First-principles data

Vanadium (V, which isn't a vacancy) on Si's site in beta-Si3N4 in P63/m (charge -1, spin 1, about Cs symmetry, nucleus: V with 4 N at 1.88 to 1.94 Å, part of the defect and with the most spin) was studied in r2SCAN on HSE06 geometries (remark: transition-metal guests' couplings missed their lab check; the orbital term is left out, and may be large), where its isotropic ⁵¹V hyperfine coupling a equals -56.8 MHz and its axial ⁵¹V hyperfine coupling b (A∥ = a + 2b) equals -16.8 MHz.